Q: What does ωB97M-V//ωB97X-D3(BJ) give for the gas-phase protolysis Cu(P(CH3)3)Cp + N2H4 → Cu(P(CH3)3)(NH2NH) + CpH?
A: The Eckart tunneling correction factor for the highest transition state at 100 °C is 1, the Eckart tunneling correction factor for the highest transition state at 200 °C is 1, the Eckart tunneling correction factor for the highest transition state at 300 °C is 1 and the Eckart tunneling correction factor for the highest transition state at 400 °C is 1.

Q: What does ωB97M-V//ωB97X-D3(BJ) give for ReCl₅ + SiHCl₃ → Re(SiCl₃)Cl₄ + HCl (silylation, gas phase)?
A: The Eckart tunneling correction factor for the highest transition state at 100 °C is 1.6, the Eckart tunneling correction factor for the highest transition state at 200 °C is 1.3, the Eckart tunneling correction factor for the highest transition state at 300 °C is 1.2 and the Eckart tunneling correction factor for the highest transition state at 400 °C is 1.1.

Task: estimate the ωB97M-V//ωB97X-D3(BJ) result for the gas-phase proton-transfer reaction InH(CH₃)₂ + H₂ → InH₂(CH₃) + CH₄.
Answer: Eckart tunneling correction factor for the highest transition state at 100 °C 9.8, Eckart tunneling correction factor for the highest transition state at 200 °C 3.2, Eckart tunneling correction factor for the highest transition state at 300 °C 2.1 and Eckart tunneling correction factor for the highest transition state at 400 °C 1.7

Task: estimate the ωB97M-V//ωB97X-D3(BJ) result for the gas-phase proton-transfer reaction GeH₂Cl₂ + H₂ → GeH₃Cl + HCl.
Answer: Eckart tunneling correction factor for the highest transition state at 100 °C 1.7, Eckart tunneling correction factor for the highest transition state at 200 °C 1.4, Eckart tunneling correction factor for the highest transition state at 300 °C 1.2 and Eckart tunneling correction factor for the highest transition state at 400 °C 1.2

Task: estimate the ωB97M-V//ωB97X-D3(BJ) result for the gas-phase protolysis GeH2I2 + HI → GeHI3 + H2.
Answer: Eckart tunneling correction factor for the highest transition state at 100 °C 1.8, Eckart tunneling correction factor for the highest transition state at 200 °C 1.4, Eckart tunneling correction factor for the highest transition state at 300 °C 1.3 and Eckart tunneling correction factor for the highest transition state at 400 °C 1.2

Task: estimate the ωB97M-V//ωB97X-D3(BJ) result for SiH₂I₂ + Si₂Cl₆ → SiHI₂SiCl₃ + SiHCl₃ (silylation, gas phase).
Answer: Eckart tunneling correction factor for the highest transition state at 100 °C 1, Eckart tunneling correction factor for the highest transition state at 200 °C 1, Eckart tunneling correction factor for the highest transition state at 300 °C 1 and Eckart tunneling correction factor for the highest transition state at 400 °C 1

Task: estimate the ωB97M-V//ωB97X-D3(BJ) result for the gas-phase ligand exchange Sn(N(CH₃)₂)4 + Si₂H₆ → SnH(N(CH₃)₂)3 + CH₃N(CH₃)SiH₂SiH₃.
Answer: Eckart tunneling correction factor for the highest transition state at 100 °C 1, Eckart tunneling correction factor for the highest transition state at 200 °C 1, Eckart tunneling correction factor for the highest transition state at 300 °C 1 and Eckart tunneling correction factor for the highest transition state at 400 °C 1

Q: What does ωB97M-V//ωB97X-D3(BJ) give for the gas-phase reaction of IrCl₃ with Si₂H₆ giving the oxidative-addition product Ir(SiH₃)₂Cl₃?
A: The Eckart-barrier tunnelling transmission coefficient at 100 °C for the highest saddle point along the triplet reaction path is 1, the Eckart-barrier tunnelling transmission coefficient at 200 °C for the highest saddle point along the triplet reaction path is 1, the Eckart-barrier tunnelling transmission coefficient at 300 °C for the highest saddle point along the triplet reaction path is 1 and the Eckart-barrier tunnelling transmission coefficient at 400 °C for the highest saddle point along the triplet reaction path is 1.